Relaxed structures from a DFT study of the etch step (*O)2Si(OH)2 + H2O(g) → (*O)Si(OH)3 + *OH (H2O breaking the Si-O back bond, with a neighbouring group of the surface as the proton's relay; once the site has reacted with 1 H2O) on α-quartz SiO2(10-10) with 7.6 vicinal silanols per nm²

They can include metastable forms, forms that only their symmetry keeps from distorting, and reference structures, such as a clean host or a free molecule. Many lattices were held, and may come from another functional. Learned potentials proposed many of the starting structures, and made any amorphous part.

A slab (24 H, 72 O and 30 Si atoms), relaxed in r2SCAN+rVV10 with the first 50 atoms held:
126
Lattice="11.1211 0 0 0.9374 11.7659 0 0 0 25" pbc="T T F"
O 2.27 1.44 6
O 9.13 3.794 6
O 4.869 6.147 6
O 11.729 8.5 6
O 7.468 10.853 6
H 9.507 0.821 6.15
H 1.326 1.627 6.058
H 5.245 3.174 6.15
H 8.186 3.98 6.058
H 0.985 5.527 6.15
H 3.925 6.333 6.058
H 7.845 7.88 6.15
H 10.785 8.686 6.058
H 3.584 10.234 6.15
H 6.524 11.04 6.058
O 10.154 1.363 6.607
O 5.893 3.716 6.607
O 1.633 6.069 6.607
O 8.493 8.422 6.607
O 4.232 10.776 6.607
Si 2.844 0.477 7.166
Si 9.704 2.83 7.166
Si 5.443 5.183 7.166
Si 1.182 7.536 7.166
Si 8.042 9.889 7.166
O 4.239 1.069 7.729
O 11.099 3.422 7.729
O 6.838 5.776 7.729
O 2.577 8.129 7.729
O 9.437 10.482 7.729
O 1.736 0.404 8.335
O 8.596 2.757 8.335
O 4.335 5.111 8.335
O 11.195 7.464 8.335
O 6.935 9.817 8.335
O 6.589 1.14 8.897
O 2.328 3.493 8.897
O 9.188 5.846 8.897
O 4.928 8.199 8.897
O 11.788 10.553 8.897
Si 5.005 1.33 9.123
Si 0.744 3.684 9.123
Si 7.604 6.037 9.123
Si 3.343 8.39 9.123
Si 10.203 10.743 9.123
Si 8.002 1.723 9.425
Si 3.741 4.076 9.425
Si 10.601 6.429 9.425
Si 6.34 8.782 9.425
Si 2.079 11.135 9.425
O 0.481 5.188 9.65
O 9.006 0.483 9.651
O 4.736 2.829 9.662
O 7.347 7.545 9.652
O 3.09 9.898 9.669
O 4.462 0.262 10.192
O 11.324 2.629 10.223
O 7.002 4.979 10.186
O 2.775 7.351 10.225
O 9.669 9.698 10.229
O 0.976 0.154 10.823
O 7.776 2.5 10.815
O 3.55 4.882 10.812
O 10.403 7.213 10.818
O 6.132 9.558 10.824
Si 0.612 1.62 11.413
Si 7.388 3.967 11.38
Si 3.188 6.342 11.428
Si 10.092 8.684 11.413
Si 5.81 11.031 11.379
O 8.685 4.567 12.121
O 1.914 2.192 12.187
O 4.479 6.972 12.169
O 11.422 9.235 12.16
H 3.813 10.322 12.168
O 7.063 11.608 12.199
O 10.462 1.457 12.391
O 6.118 3.814 12.363
O 1.933 6.173 12.428
O 8.841 8.591 12.422
O 4.508 10.967 12.368
O 11.045 4.644 13.247
O 6.789 7.215 13.311
O 9.452 11.724 13.379
O 4.223 2.334 13.484
Si 9.474 4.891 13.487
Si 6.935 0.202 13.553
Si 2.629 2.559 13.593
Si 5.197 7.307 13.588
Si 0.879 9.525 13.65
Si 9.98 0.597 13.676
Si 5.702 2.982 13.694
Si 1.35 5.317 13.678
Si 8.28 7.706 13.66
O 2.446 9.157 13.746
O 6.725 1.751 13.907
O 9.23 6.427 13.901
H 4.557 11.015 13.856
O 11.91 11.12 13.942
O 2.347 4.083 14
O 4.84 8.755 14.183
O 8.964 3.904 14.689
O 4.745 6.174 14.68
O 2.099 1.536 14.768
O 11.209 8.652 14.768
O 7.361 11.008 14.772
O 4.393 10.955 14.861
O 10.126 1.505 15.005
H 1.171 1.635 15.046
H 9.693 2.39 14.996
O 5.922 3.893 15.001
H 8.037 3.974 14.98
H 5.473 4.781 14.99
O 1.23 6.187 15.018
H 0.756 7.042 15.001
O 8.442 8.573 15.024
H 10.257 8.76 14.976
H 8.015 9.457 15.039
H 6.417 11.003 14.999
Si 3.478 9.307 15.064
H 3.86 11.757 15.089
H 4.246 6.619 15.413
H 1.953 10.848 15.84
O 3.612 8.018 16.123
O 2.492 10.122 16.166
H 2.942 8.05 16.814

A slab (24 H, 72 O and 30 Si atoms), relaxed in r2SCAN+rVV10 with the first 50 atoms held:
126
Lattice="11.1211 0 0 0.9374 11.7659 0 0 0 25" pbc="T T F"
O 2.27 1.44 6
O 9.13 3.794 6
O 4.869 6.147 6
O 11.729 8.5 6
O 7.468 10.853 6
H 9.507 0.821 6.15
H 1.326 1.627 6.058
H 5.245 3.174 6.15
H 8.186 3.98 6.058
H 0.985 5.527 6.15
H 3.925 6.333 6.058
H 7.845 7.88 6.15
H 10.785 8.686 6.058
H 3.584 10.234 6.15
H 6.524 11.04 6.058
O 10.154 1.363 6.607
O 5.893 3.716 6.607
O 1.633 6.069 6.607
O 8.493 8.422 6.607
O 4.232 10.776 6.607
Si 2.844 0.477 7.166
Si 9.704 2.83 7.166
Si 5.443 5.183 7.166
Si 1.182 7.536 7.166
Si 8.042 9.889 7.166
O 4.239 1.069 7.729
O 11.099 3.422 7.729
O 6.838 5.776 7.729
O 2.577 8.129 7.729
O 9.437 10.482 7.729
O 1.736 0.404 8.335
O 8.596 2.757 8.335
O 4.335 5.111 8.335
O 11.195 7.464 8.335
O 6.935 9.817 8.335
O 6.589 1.14 8.897
O 2.328 3.493 8.897
O 9.188 5.846 8.897
O 4.928 8.199 8.897
O 11.788 10.553 8.897
Si 5.005 1.33 9.123
Si 0.744 3.684 9.123
Si 7.604 6.037 9.123
Si 3.343 8.39 9.123
Si 10.203 10.743 9.123
Si 8.002 1.723 9.425
Si 3.741 4.076 9.425
Si 10.601 6.429 9.425
Si 6.34 8.782 9.425
Si 2.079 11.135 9.425
O 9.006 0.483 9.646
O 4.743 2.834 9.657
O 0.477 5.183 9.654
O 7.348 7.545 9.651
O 3.086 9.898 9.662
O 4.429 0.272 10.184
O 11.316 2.615 10.213
O 7.012 4.978 10.189
O 2.751 7.342 10.205
O 9.733 9.707 10.264
O 1.018 0.152 10.842
O 7.785 2.502 10.815
O 3.507 4.858 10.813
O 10.429 7.211 10.822
O 6.145 9.579 10.814
Si 0.579 1.619 11.421
Si 7.408 3.97 11.383
Si 3.178 6.332 11.398
Si 10.145 8.677 11.439
Si 5.77 11.045 11.383
O 4.53 6.926 12.047
H 3.607 11.122 11.952
O 8.721 4.563 12.108
O 1.858 2.204 12.217
O 11.483 9.164 12.237
O 7.033 11.628 12.19
O 10.405 1.415 12.361
O 6.145 3.822 12.37
O 8.872 8.598 12.421
O 4.467 10.938 12.357
O 1.964 6.215 12.451
O 6.902 6.965 13.15
O 11.088 4.625 13.235
H 4.736 9.518 13.263
O 4.203 2.362 13.43
Si 5.334 7.306 13.393
O 9.37 11.735 13.435
Si 9.519 4.896 13.467
Si 6.841 0.204 13.585
Si 2.618 2.576 13.602
Si 8.297 7.645 13.598
Si 9.904 0.604 13.677
Si 5.671 3.004 13.691
Si 1.371 5.336 13.684
O 5.231 8.861 13.792
Si 0.82 9.525 13.758
O 9.338 6.443 13.875
O 6.668 1.762 13.956
O 2.381 4.116 14.003
O 11.828 11.127 13.963
O 2.376 9.22 14.11
O 4.787 6.406 14.641
O 8.979 3.938 14.681
O 2.105 1.567 14.783
O 11.075 8.685 14.844
O 7.214 10.993 14.761
H 6.249 10.908 14.898
O 10.089 1.532 14.988
H 9.661 2.418 14.987
O 5.837 3.955 14.982
H 8.055 4.033 14.969
H 5.415 4.846 14.959
O 1.218 6.207 15.022
H 0.679 7.02 15.029
O 8.278 8.509 14.97
H 10.111 8.776 14.989
H 7.829 9.386 14.956
H 1.174 1.639 15.051
H 3.856 11.74 15.169
H 4.353 6.962 15.327
O 4.225 10.843 15.297
Si 3.1 9.688 15.526
O 3.779 8.372 16.232
H 1.322 10.83 16.358
O 1.982 10.177 16.605
H 3.326 8.118 17.043

A slab (24 H, 72 O and 30 Si atoms), relaxed in r2SCAN+rVV10 with the first 50 atoms held:
126
Lattice="11.1211 0 0 0.9374 11.7659 0 0 0 25" pbc="T T F"
O 2.27 1.44 6
O 9.13 3.794 6
O 4.869 6.147 6
O 11.729 8.5 6
O 7.468 10.853 6
H 9.507 0.821 6.15
H 1.326 1.627 6.058
H 5.245 3.174 6.15
H 8.186 3.98 6.058
H 0.985 5.527 6.15
H 3.925 6.333 6.058
H 7.845 7.88 6.15
H 10.785 8.686 6.058
H 3.584 10.234 6.15
H 6.524 11.04 6.058
O 10.154 1.363 6.607
O 5.893 3.716 6.607
O 1.633 6.069 6.607
O 8.493 8.422 6.607
O 4.232 10.776 6.607
Si 2.844 0.477 7.166
Si 9.704 2.83 7.166
Si 5.443 5.183 7.166
Si 1.182 7.536 7.166
Si 8.042 9.889 7.166
O 4.239 1.069 7.729
O 11.099 3.422 7.729
O 6.838 5.776 7.729
O 2.577 8.129 7.729
O 9.437 10.482 7.729
O 1.736 0.404 8.335
O 8.596 2.757 8.335
O 4.335 5.111 8.335
O 11.195 7.464 8.335
O 6.935 9.817 8.335
O 6.589 1.14 8.897
O 2.328 3.493 8.897
O 9.188 5.846 8.897
O 4.928 8.199 8.897
O 11.788 10.553 8.897
Si 5.005 1.33 9.123
Si 0.744 3.684 9.123
Si 7.604 6.037 9.123
Si 3.343 8.39 9.123
Si 10.203 10.743 9.123
Si 8.002 1.723 9.425
Si 3.741 4.076 9.425
Si 10.601 6.429 9.425
Si 6.34 8.782 9.425
Si 2.079 11.135 9.425
O 9.011 0.484 9.652
O 4.743 2.834 9.655
O 0.48 5.185 9.656
O 7.348 7.544 9.653
O 3.081 9.895 9.661
O 4.469 0.268 10.204
O 0.209 2.615 10.208
O 7.011 4.98 10.191
O 2.787 7.346 10.232
O 9.651 9.688 10.206
O 1.025 0.156 10.839
O 7.789 2.503 10.817
O 3.543 4.861 10.816
O 10.401 7.209 10.819
O 6.098 9.559 10.819
Si 0.666 1.644 11.407
Si 7.431 3.976 11.379
Si 3.209 6.327 11.416
Si 10.071 8.683 11.391
Si 5.781 11.032 11.42
H 3.656 11.086 12.008
O 1.99 2.239 12.127
O 8.751 4.582 12.083
O 4.538 6.897 12.139
O 11.397 9.243 12.13
O 7.112 11.535 12.177
O 10.552 1.516 12.423
O 6.198 3.847 12.411
O 1.979 6.168 12.448
O 8.83 8.592 12.408
O 4.519 11.039 12.441
O 9.519 11.728 13.219
O 11.093 4.614 13.253
O 6.884 7.073 13.279
Si 7.001 0.151 13.507
O 4.276 2.369 13.461
Si 9.521 4.887 13.463
Si 5.304 7.215 13.521
Si 10.009 0.599 13.643
Si 2.682 2.548 13.562
Si 8.335 7.678 13.648
O 2.414 9.097 13.647
Si 0.867 9.545 13.602
Si 5.768 2.948 13.693
Si 1.389 5.291 13.677
O 6.773 1.705 13.875
O 9.344 6.437 13.871
O 11.96 11.13 13.893
O 2.381 4.066 14.03
O 4.974 8.699 14.075
O 2.14 1.48 14.679
O 8.977 3.92 14.662
O 4.825 6.149 14.674
O 11.229 8.687 14.763
Si 3.586 9.174 14.771
O 7.523 10.979 14.757
H 8.046 3.985 14.944
H 0.647 7 14.919
H 3.477 11.437 14.939
O 10.063 1.462 15.005
H 1.228 1.582 14.997
H 9.651 2.353 14.985
O 5.987 3.815 15.044
H 5.55 4.701 15.041
O 1.243 6.223 14.996
O 8.435 8.548 15.006
H 10.281 8.803 14.985
H 8.034 9.459 14.988
H 4.308 6.593 15.377
O 3.715 10.638 15.449
H 6.914 11.346 15.473
H 2.458 7.577 15.887
O 3.293 8.066 15.944
H 5.064 11.412 16.341
O 4.989 0.031 16.599
H 4.845 0.976 16.709

A slab (24 H, 72 O and 30 Si atoms), relaxed in r2SCAN+rVV10 with the first 50 atoms held:
126
Lattice="11.1211 0 0 0.9374 11.7659 0 0 0 25" pbc="T T F"
O 2.27 1.44 6
O 9.13 3.794 6
O 4.869 6.147 6
O 11.729 8.5 6
O 7.468 10.853 6
H 9.507 0.821 6.15
H 1.326 1.627 6.058
H 5.245 3.174 6.15
H 8.186 3.98 6.058
H 0.985 5.527 6.15
H 3.925 6.333 6.058
H 7.845 7.88 6.15
H 10.785 8.686 6.058
H 3.584 10.234 6.15
H 6.524 11.04 6.058
O 10.154 1.363 6.607
O 5.893 3.716 6.607
O 1.633 6.069 6.607
O 8.493 8.422 6.607
O 4.232 10.776 6.607
Si 2.844 0.477 7.166
Si 9.704 2.83 7.166
Si 5.443 5.183 7.166
Si 1.182 7.536 7.166
Si 8.042 9.889 7.166
O 4.239 1.069 7.729
O 11.099 3.422 7.729
O 6.838 5.776 7.729
O 2.577 8.129 7.729
O 9.437 10.482 7.729
O 1.736 0.404 8.335
O 8.596 2.757 8.335
O 4.335 5.111 8.335
O 11.195 7.464 8.335
O 6.935 9.817 8.335
O 6.589 1.14 8.897
O 2.328 3.493 8.897
O 9.188 5.846 8.897
O 4.928 8.199 8.897
O 11.788 10.553 8.897
Si 5.005 1.33 9.123
Si 0.744 3.684 9.123
Si 7.604 6.037 9.123
Si 3.343 8.39 9.123
Si 10.203 10.743 9.123
Si 8.002 1.723 9.425
Si 3.741 4.076 9.425
Si 10.601 6.429 9.425
Si 6.34 8.782 9.425
Si 2.079 11.135 9.425
O 9.01 0.485 9.649
O 3.086 9.898 9.644
O 4.743 2.834 9.656
O 0.483 5.189 9.655
O 7.347 7.544 9.651
O 4.46 0.259 10.188
O 0.217 2.63 10.223
O 7.055 4.991 10.216
O 2.77 7.335 10.215
O 9.654 9.706 10.247
O 0.933 0.134 10.826
O 7.813 2.517 10.817
O 3.576 4.871 10.817
O 10.369 7.212 10.816
O 6.116 9.564 10.82
Si 0.688 1.63 11.394
Si 7.496 3.992 11.398
Si 3.148 6.314 11.403
Si 9.97 8.654 11.433
Si 5.894 11.066 11.391
O 2.082 2.139 12.041
O 7.303 11.623 11.967
O 8.82 4.558 12.136
O 4.383 6.945 12.243
O 11.216 9.163 12.314
O 6.249 3.927 12.419
O 1.881 6.075 12.374
O 8.671 8.493 12.39
H 3.931 10.717 12.42
O 10.624 1.59 12.48
O 4.81 11.114 12.579
O 2.666 9.494 12.678
H 3.36 9.054 13.205
O 9.637 11.696 13.202
O 4.397 2.314 13.349
Si 7.121 0.207 13.35
O 6.71 7.025 13.44
Si 1.202 9.618 13.372
Si 2.799 2.422 13.464
O 11.082 4.669 13.484
Si 10.11 0.591 13.648
Si 5.85 2.949 13.645
Si 9.492 4.888 13.571
O 6.927 1.758 13.736
Si 1.47 5.201 13.681
Si 5.125 7.129 13.657
Si 8.191 7.653 13.692
O 0.988 11.152 13.824
O 2.428 3.926 13.916
O 9.201 6.427 13.964
O 4.682 8.598 14.238
O 2.365 1.327 14.599
O 7.525 11.048 14.576
O 8.95 3.884 14.738
O 1.118 8.68 14.71
O 4.651 6.016 14.753
H 1.462 1.349 14.944
H 1.406 7.032 14.933
H 8.053 9.553 14.866
H 6.596 11.157 14.894
O 10.114 1.389 15.05
O 6.02 3.743 15.047
H 8.013 3.921 15.003
H 3.712 6.038 15.029
O 1.739 6.107 14.999
O 8.166 8.579 15.018
H 4.392 11.549 15.049
H 9.697 2.276 15.051
H 5.523 4.588 15.108
H 1.74 8.945 15.417
O 5.024 10.95 15.493
Si 4.761 9.358 15.691
H 6.789 8.586 16.24
O 3.281 9.105 16.361
O 5.904 8.737 16.628
H 3.182 9.345 17.287

A slab (24 H, 72 O and 30 Si atoms), relaxed in r2SCAN+rVV10 with the first 50 atoms held:
126
Lattice="11.1211 0 0 0.9374 11.7659 0 0 0 25" pbc="T T F"
O 2.27 1.44 6
O 9.13 3.794 6
O 4.869 6.147 6
O 11.729 8.5 6
O 7.468 10.853 6
H 9.507 0.821 6.15
H 1.326 1.627 6.058
H 5.245 3.174 6.15
H 8.186 3.98 6.058
H 0.985 5.527 6.15
H 3.925 6.333 6.058
H 7.845 7.88 6.15
H 10.785 8.686 6.058
H 3.584 10.234 6.15
H 6.524 11.04 6.058
O 10.154 1.363 6.607
O 5.893 3.716 6.607
O 1.633 6.069 6.607
O 8.493 8.422 6.607
O 4.232 10.776 6.607
Si 2.844 0.477 7.166
Si 9.704 2.83 7.166
Si 5.443 5.183 7.166
Si 1.182 7.536 7.166
Si 8.042 9.889 7.166
O 4.239 1.069 7.729
O 11.099 3.422 7.729
O 6.838 5.776 7.729
O 2.577 8.129 7.729
O 9.437 10.482 7.729
O 1.736 0.404 8.335
O 8.596 2.757 8.335
O 4.335 5.111 8.335
O 11.195 7.464 8.335
O 6.935 9.817 8.335
O 6.589 1.14 8.897
O 2.328 3.493 8.897
O 9.188 5.846 8.897
O 4.928 8.199 8.897
O 11.788 10.553 8.897
Si 5.005 1.33 9.123
Si 0.744 3.684 9.123
Si 7.604 6.037 9.123
Si 3.343 8.39 9.123
Si 10.203 10.743 9.123
Si 8.002 1.723 9.425
Si 3.741 4.076 9.425
Si 10.601 6.429 9.425
Si 6.34 8.782 9.425
Si 2.079 11.135 9.425
O 9.011 0.484 9.654
O 4.743 2.834 9.655
O 0.482 5.188 9.655
O 7.343 7.541 9.655
O 3.083 9.895 9.654
O 4.45 0.262 10.188
O 0.219 2.63 10.23
O 7.067 4.99 10.223
O 2.791 7.34 10.23
O 9.583 9.685 10.18
O 0.959 0.139 10.827
O 7.819 2.514 10.82
O 3.596 4.879 10.816
O 10.379 7.218 10.815
O 6.113 9.56 10.82
Si 0.695 1.628 11.403
Si 7.517 3.992 11.402
Si 3.187 6.325 11.418
Si 9.976 8.681 11.377
Si 5.848 11.054 11.394
O 7.232 11.626 12.01
O 2.073 2.172 12.057
O 8.855 4.555 12.126
O 11.251 9.323 12.115
O 4.436 6.945 12.253
O 6.286 3.927 12.442
O 1.92 6.074 12.388
O 8.722 8.516 12.386
H 3.89 10.576 12.395
O 10.64 1.544 12.497
O 4.722 11.056 12.546
O 2.558 9.255 12.943
O 9.606 11.686 13.18
O 4.402 2.324 13.334
Si 7.093 0.194 13.37
Si 1.05 9.564 13.409
Si 2.804 2.435 13.477
O 11.114 4.679 13.505
O 6.758 7.094 13.485
Si 9.521 4.889 13.563
H 3.275 9.025 13.567
Si 10.079 0.566 13.662
Si 5.855 2.948 13.658
Si 1.502 5.217 13.7
Si 5.165 7.17 13.67
Si 8.259 7.678 13.692
O 6.915 1.743 13.769
O 0.909 11.093 13.906
O 2.454 3.94 13.952
O 9.243 6.432 13.95
O 4.738 8.624 14.278
O 2.379 1.329 14.601
O 11.737 8.546 14.624
O 7.525 11.018 14.596
O 8.958 3.899 14.73
O 4.699 6.041 14.76
H 8.136 9.572 14.877
H 6.599 11.128 14.936
H 1.489 1.351 14.976
H 9.648 2.274 15.036
H 8.02 3.941 14.992
H 3.752 6.042 15.005
O 1.777 6.146 15.009
H 1.366 7.039 14.973
O 8.383 8.615 15.013
H 10.875 8.678 15.043
O 10.046 1.38 15.051
O 6.015 3.744 15.059
H 5.534 4.599 15.109
H 4.4 11.543 15.115
O 5.056 10.951 15.529
Si 4.812 9.36 15.763
H 6.888 8.584 16.23
O 3.383 9.18 16.499
O 6.012 8.728 16.625
H 3.181 8.347 16.934

A slab (24 H, 72 O and 30 Si atoms), relaxed in r2SCAN+rVV10 with the first 50 atoms held:
126
Lattice="11.1211 0 0 0.9374 11.7659 0 0 0 25" pbc="T T F"
O 2.27 1.44 6
O 9.13 3.794 6
O 4.869 6.147 6
O 11.729 8.5 6
O 7.468 10.853 6
H 9.507 0.821 6.15
H 1.326 1.627 6.058
H 5.245 3.174 6.15
H 8.186 3.98 6.058
H 0.985 5.527 6.15
H 3.925 6.333 6.058
H 7.845 7.88 6.15
H 10.785 8.686 6.058
H 3.584 10.234 6.15
H 6.524 11.04 6.058
O 10.154 1.363 6.607
O 5.893 3.716 6.607
O 1.633 6.069 6.607
O 8.493 8.422 6.607
O 4.232 10.776 6.607
Si 2.844 0.477 7.166
Si 9.704 2.83 7.166
Si 5.443 5.183 7.166
Si 1.182 7.536 7.166
Si 8.042 9.889 7.166
O 4.239 1.069 7.729
O 11.099 3.422 7.729
O 6.838 5.776 7.729
O 2.577 8.129 7.729
O 9.437 10.482 7.729
O 1.736 0.404 8.335
O 8.596 2.757 8.335
O 4.335 5.111 8.335
O 11.195 7.464 8.335
O 6.935 9.817 8.335
O 6.589 1.14 8.897
O 2.328 3.493 8.897
O 9.188 5.846 8.897
O 4.928 8.199 8.897
O 11.788 10.553 8.897
Si 5.005 1.33 9.123
Si 0.744 3.684 9.123
Si 7.604 6.037 9.123
Si 3.343 8.39 9.123
Si 10.203 10.743 9.123
Si 8.002 1.723 9.425
Si 3.741 4.076 9.425
Si 10.601 6.429 9.425
Si 6.34 8.782 9.425
Si 2.079 11.135 9.425
O 9.012 0.485 9.651
O 4.743 2.835 9.652
O 0.483 5.189 9.658
O 7.343 7.541 9.652
O 3.083 9.896 9.655
O 4.471 0.284 10.23
O 0.217 2.629 10.221
O 7.039 4.986 10.204
O 2.794 7.343 10.235
O 9.602 9.689 10.193
O 0.954 0.142 10.825
O 7.811 2.515 10.815
O 3.549 4.867 10.817
O 10.367 7.215 10.815
O 6.166 9.566 10.821
Si 0.65 1.626 11.405
Si 7.464 3.985 11.39
Si 3.186 6.323 11.423
Si 10 8.684 11.391
Si 5.948 11.067 11.389
O 7.356 11.625 11.976
O 1.996 2.156 12.128
O 8.772 4.57 12.137
O 11.29 9.283 12.124
O 4.477 6.88 12.221
O 10.528 1.55 12.423
O 6.198 3.875 12.382
O 1.944 6.129 12.439
O 8.77 8.565 12.431
H 3.149 10.034 12.36
O 4.804 11.008 12.536
O 2.68 9.332 12.84
H 4.919 10.235 13.127
O 6.848 6.965 13.262
Si 1.173 9.62 13.333
Si 7.097 0.2 13.409
O 4.344 2.276 13.36
O 11.101 4.62 13.363
O 9.616 11.692 13.352
Si 2.752 2.439 13.53
Si 9.52 4.888 13.532
Si 5.793 2.935 13.634
Si 5.285 7.23 13.554
Si 10.124 0.587 13.664
Si 1.45 5.203 13.671
Si 8.271 7.645 13.665
O 6.873 1.75 13.789
O 1.021 11.165 13.785
O 9.315 6.441 13.932
O 2.462 3.98 13.952
O 5.088 8.763 14.071
O 7.433 11.019 14.587
O 2.305 1.397 14.702
O 9.001 3.9 14.723
H 0.859 7.79 14.699
O 0.876 8.769 14.681
O 4.747 6.25 14.777
H 7.993 9.482 14.896
H 6.524 11.164 14.934
H 1.384 1.416 15.008
O 10.251 1.433 15.036
O 5.927 3.798 14.998
H 8.068 3.932 14.993
H 5.468 4.664 14.984
O 1.354 6.135 15.01
O 8.128 8.511 15.022
H 9.811 2.306 15.053
H 4.238 11.532 15.286
H 2.187 6.311 15.466
H 2.391 8.928 15.618
Si 4.676 9.268 15.601
O 4.907 10.883 15.573
H 4.918 6.626 15.657
O 3.236 8.748 16.078
H 6.646 8.49 16.295
O 5.721 8.526 16.597
